Simulation summary

At the LAK ΔSCF on r2SCAN geometries level, an In atom (neighbours O at 2.12, 2.16, 2.16 and 2.18 Å; H at 1.75 Å; nearest metal Ga at 3.24 Å; 1.75 Å from the defect) at interstitial H (charge -1; as H on metal; nearest metals In at 1.7 Å, Ga at 2.5 Å, Ga at 2.6 Å, Zn at 3.2 Å and Ga at 3.3 Å) in a-InGaZnO (In:Ga:Zn = 2:2:1) (remark: not checked against measurements; a learned potential made the glass; usually not the lowest form at this charge; includes a lasting rearrangement of the glass; without the cell's charged background, about 0.2 eV higher per unit of positive charge) shows an In 3d XPS binding energy shift vs. the mean over In atoms in the defect-free film of -0.40 eV. According to HSE06 + transition-state theory with r2SCAN prefactors, O vacancy in a-InGaZnO₄ (quench rate 3 K/ps) (sample #5, 168 atoms) (remark: a learned potential made the glass; not checked against measurements) has a log10 D (cm²/s) at 100 °C, E_F at the CBM, with trapping in charge state 0 of -23.4, a log10 D (cm²/s) at 200 °C, E_F at the CBM, with trapping in charge state 0 of -18.6, a log10 D (cm²/s) at 300 °C, E_F at the CBM, with trapping in charge state 0 of -15.5 and a log10 D (cm²/s) at 400 °C, E_F at the CBM, with trapping in charge state 0 of -13.4.